Computed values

| crystal | method | remark | result |
|---|---|---|---|
| ZnSe/In0.25Ga0.75As on GaAs(110) | HSE06 + SOC | this method failed a lab check: barrier for electrons | electron barrier from the first layer into the second -0.241 eV |
| Al0.25Ga0.75As0.5P0.5/In0.25Al0.75As on GaAs(001) | HSE06 + SOC | - | electron barrier from the first layer into the second -0.035 eV; hole barrier from the first layer into the second 0.018 eV; computed first layer's gap 1.807 eV; computed second layer's gap 1.791 eV |
| AlAs/GaP$_{0.125}$As$_{0.875}$ heterojunction, strained to GaAs$_{0.9375}$Sb$_{0.0625}$ (001) | HSE06 + SOC | - | electron barrier from the first layer into the second -0.072 eV; hole barrier from the first layer into the second -0.572 eV; computed first layer's gap 1.971 eV; computed second layer's gap 1.327 eV |
| Al$_{0.625}$In$_{0.375}$P/Al$_{0.75}$In$_{0.25}$As heterojunction, strained to GaAs (001) | HSE06 + SOC | - | electron barrier from the first layer into the second 0.150 eV; hole barrier from the first layer into the second -0.500 eV; computed first layer's gap 2.141 eV; computed second layer's gap 1.791 eV |
| Ge0.9375Si0.0625/Ge0.65625Si0.34375 heterojunction, strained to Ge0.9375Si0.0625 (001) | HSE06 + SOC | - | electron barrier from the first layer into the second -0.177 eV; hole barrier from the first layer into the second 0.167 eV; computed first layer's gap 0.783 eV; computed second layer's gap 0.773 eV |
| MgS0.875Se0.125/In0.75Al0.25P on Ge(110) | HSE06 + SOC | this method failed a lab check: barrier for electrons | electron barrier from the first layer into the second -0.396 eV |
| AlSb$_{0.25}$As$_{0.75}$/AlSb$_{0.375}$As$_{0.625}$ heterojunction, strained to InP (001) | HSE06 + SOC | - | electron barrier from the first layer into the second 0.111 eV; hole barrier from the first layer into the second -0.089 eV; computed first layer's gap 1.500 eV; computed second layer's gap 1.523 eV |
| In0.625Al0.375P/In0.5625Al0.0625Ga0.375P on AlAs0.625Sb0.375(001) | HSE06 + SOC | - | electron barrier from the first layer into the second -0.297 eV; hole barrier from the first layer into the second -0.193 eV; computed first layer's gap 2.008 eV; computed second layer's gap 1.518 eV |
| Bi$_{0.5}$La$_{0.5}$GaO$_{3}$/PbTiO$_{3}$ heterojunction, strained to SrTiO$_{3}$ (001) | a dielectric-dependent hybrid + SOC | this method failed a lab check: barrier for electrons | electron barrier from the first layer into the second -1.201 eV |
| β-Al$_{1.5}$In$_{0.25}$Ga$_{0.25}$O$_{3}$/β-AlGa$_{0.5}$In$_{0.5}$O$_{3}$ heterojunction, strained to β-Ga$_{2}$O$_{3}$ (001) | a dielectric-dependent hybrid + SOC | - | electron barrier from the first layer into the second -0.713 eV; computed first layer's gap 6.210 eV; computed second layer's gap 5.142 eV |
| β-Ga0.75Al1.25O3/β-Ga1.25Al0.75O3 heterojunction, strained to β-Ga0.75Al1.25O3 ($\bar{2}$01) | a dielectric-dependent hybrid + SOC | - | electron barrier from the first layer into the second -0.488 eV; computed first layer's gap 6.704 eV; computed second layer's gap 6.055 eV |
| β-Al1.5In0.5O3/β-Al0.75Ga1.25O3 on β-Al1.5In0.5O3(−201) | a dielectric-dependent hybrid + SOC | - | electron barrier from the first layer into the second -0.445 eV; computed first layer's gap 6.111 eV; computed second layer's gap 5.675 eV |